DFT results

orthorhombic MnFe6Pd [Pmm2] / PET-OMat-S (machine-learned potential) / modulus of rigidity (Hill average): 65.70 GPa / VRH Young's modulus: 159.5 GPa / Voigt-Reuss-Hill Poisson ratio ν_VRH: 0.214 / polycrystalline longitudinal sound velocity: 4.629 km s⁻¹ / transverse elastic wave velocity in the polycrystal: 2.793 km s⁻¹ / θD^el: 399.0 K
triclinic C16H14IN3S2 [P1], at 6 GPa / r2SCAN+D3(BJ) / volume per atom: 9 Å³/atom
tetragonal TiNi2Pt [P4/mmm], (001) biaxial strain, ε = +3% / DFT (PBEsol) / volume per atom: 13 Å³/atom
trigonal Nb2MoO6 [P3] / r2SCAN meta-GGA / enthalpy of formation: -2.5 eV per atom
InBN2 [P3m1], on the lattice of GaBN2 / rMS-RPBEl / hole eff. mass (directional harmonic avg.): 0.614 m_e
trigonal GaAlPAs [P3m1], +3% biaxial strain parallel to (0001), zero out-of-plane strain / WC / me*: 0.07 m_e
rhombohedral CsDyO2 [R-3m] / SevenNet-0 (machine-learned potential) / volume per atom: 19 Å³/atom
trigonal Ta4MoSi3C8 [P3m1] / PET-OMat-S (machine-learned potential) / elastic stiffness coefficient c44: 30.38 GPa / Voigt-Reuss-Hill Poisson ratio ν_VRH: 0.355 / polycrystalline longitudinal sound velocity: 5.794 km s⁻¹ / transverse elastic wave velocity in the polycrystal: 2.747 km s⁻¹ / θD^el: 394.4 K
hexagonal TlCuO2 [P63/mmc], (0001) biaxial strain, ε = -1.5% / DFT (PBEsol) (remark: doubtful: the average over energy may be far from the value at the Fermi level itself, and can even change the other way) / mean density of states in a window of roughly ±0.2 eV centred on EF: 0.656 states/eV per atom
hexagonal Nb3Ni2 [P63/mmc] / revTPSS / mean density of states in a window of roughly ±0.2 eV centred on EF: 1.220 states/eV per atom
rhombohedral Cd2BO3F [R-3c] / optB88-vdW / theoretical direct gap Eg,dir: 2.784 eV
Ti5Al3 [Cmmm] / DFT (PBEsol) / θD^el: 529.0 K